At the PBE+D3 level, the (110) face of fluorite-type Al2Cu (12.3 Å thick film) (remark: doubtful) shows an electronic density of states near the Fermi level (within about 0.2 eV) of 0.345 states/eV per atom.
At the PBE level, the (11-20) face of GeSiCSn in R3m (9.3 Å thick film) shows an electronic density of states near the Fermi level (within about 0.2 eV) of 0.258 states/eV per atom.
At the PBEsol level, ordered In0.2Al0.8 in I4/mmm shows an electronic density of states near the Fermi level (within about 0.2 eV) of 0.430 states/eV per atom.
According to vdW-DF-C09, the (100) face of NiSi in Pmmn (10.4 Å thick film) has an electronic density of states near the Fermi level (within about 0.2 eV) of 0.353 states/eV per atom.
At the r²SCAN level, TiSi in P63/mmc (remark: doubtful) shows an electronic density of states near the Fermi level (within about 0.2 eV) of 0.340 states/eV per atom.
At the PBEsol level, the (10-10) face of VN in P63/mmc (9.5 Å thick film) shows an electronic density of states near the Fermi level (within about 0.2 eV) of 0.614 states/eV per atom.
According to r²SCAN, CSi3 in P3m1 has an electronic density of states near the Fermi level (within about 0.2 eV) of 0.207 states/eV per atom and a Fermi velocity averaged over the Fermi surface of 5.412 10⁵ m/s.
At the PBEsol level, hexagonal MoP shows an electronic density of states near the Fermi level (within about 0.2 eV) of 0.382 states/eV per atom and a Fermi velocity averaged over the Fermi surface of 6.346 10⁵ m/s.
At the PBEsol level, the (110) face of TiNbRu2 in P4/mmm (6.5 Å thick film) (remark: doubtful) shows an electronic density of states near the Fermi level (within about 0.2 eV) of 0.777 states/eV per atom.
At the WC level, a (111) slab of Fe (t ≈ 8 Å, outermost Fe atoms replaced with Mn) (remark: doubtful) shows an electronic density of states near the Fermi level (within about 0.2 eV) of 1.351 states/eV per atom.
According to LDA, the (010) surface of ZrTiSi2 in Pmc21 (15.5 Å film) has an electronic density of states near the Fermi level (within about 0.2 eV) of 0.653 states/eV per atom.
At the PBE level, the (11-20) face of Ca2N in R-3m (9.0 Å thick film) shows an electronic density of states near the Fermi level (within about 0.2 eV) of 0.360 states/eV per atom.
According to PBE, the (001) face of RuNi2Si6 in Immm (5.8 Å thick film) has an electronic density of states near the Fermi level (within about 0.2 eV) of 0.522 states/eV per atom.
According to optB86b-vdW, the (10-10) face of alpha-Ta2C in P-3m1 (10.7 Å thick film) has an electronic density of states near the Fermi level (within about 0.2 eV) of 0.718 states/eV per atom.
According to LDA, a (0001) slab of Ni2In3 (t ≈ 10 Å, outermost In atoms replaced with Ga) has an electronic density of states near the Fermi level (within about 0.2 eV) of 0.434 states/eV per atom.
At the r²SCAN level, the (100) face of Hf3ZrTi2N6 in C2/m (14.1 Å thick film) shows an electronic density of states near the Fermi level (within about 0.2 eV) of 0.406 states/eV per atom.
At the PBEsol level, the (001) face of PtPb4 in Ccce (6.7 Å thick film) (remark: doubtful) shows an electronic density of states near the Fermi level (within about 0.2 eV) of 0.643 states/eV per atom.
At the rVV10 level, a freestanding sheet of VCrP2Se8 in C2 (2L) shows an electronic density of states near the Fermi level (within about 0.2 eV) of 0.399 states/eV per atom, a spin polarization P close to the Fermi level of 73.70 % and a maximum local spin moment of 2.700 Bohr magnetons.
According to r²SCAN, the (11-20) face of WMo2CrN4 in P-3m1 (4.2 Å thick film) (remark: doubtful) has an electronic density of states near the Fermi level (within about 0.2 eV) of 0.636 states/eV per atom.
At the revPBE level, the (100) surface of CaPd2As2 in I4/mmm (8.7 Å film) (remark: doubtful) shows an electronic density of states near the Fermi level (within about 0.2 eV) of 0.432 states/eV per atom.
According to r²SCAN, the (100) face of HfPtGe2 in Pmn21 (7.7 Å thick film) has an electronic density of states near the Fermi level (within about 0.2 eV) of 0.609 states/eV per atom.
At the PBEsol level, the (001) surface of B20 PtAl in P213 (7.3 Å film) shows an electronic density of states near the Fermi level (within about 0.2 eV) of 0.353 states/eV per atom.
According to PBE, D019 NbCo3 has an electronic density of states near the Fermi level (within about 0.2 eV) of 0.975 states/eV per atom.
According to PBE+D3(BJ), a freestanding sheet of VSnSe4 in C2/m (1-layer) has an electronic density of states near the Fermi level (within about 0.2 eV) of 0.498 states/eV per atom, a spin polarization P close to the Fermi level of 60.64 % and a maximum local spin moment of 0.976 Bohr magnetons.
At the optB88-vdW level, Ga2Se2Te in R-3m shows an electronic density of states near the Fermi level (within about 0.2 eV) of 0.295 states/eV per atom.
At the AM05 level, the (010) face of TiTaSi4 in Amm2 (7.1 Å thick film) shows an electronic density of states near the Fermi level (within about 0.2 eV) of 0.446 states/eV per atom.
According to WC, the (110) face of L10 NiCu (14.0 Å thick film) has an electronic density of states near the Fermi level (within about 0.2 eV) of 1.598 states/eV per atom.
According to r²SCAN, the (100) face of TiCu in Pnma (10.4 Å thick film) has an electronic density of states near the Fermi level (within about 0.2 eV) of 1.230 states/eV per atom.
According to PW91, the (110) surface of ZrHfN2 in P4/mmm (9.0 Å film) has an electronic density of states near the Fermi level (within about 0.2 eV) of 0.406 states/eV per atom.
At the PBE level, the (10-10) face of MgZn2-type ZrRe2 (13.7 Å thick film) shows an electronic density of states near the Fermi level (within about 0.2 eV) of 0.849 states/eV per atom.
According to r²SCAN, CoNiGeSi in P21 has an electronic density of states near the Fermi level (within about 0.2 eV) of 0.441 states/eV per atom.
According to LDA, LaNi2P2 in I4/mmm has an electronic density of states near the Fermi level (within about 0.2 eV) of 0.408 states/eV per atom.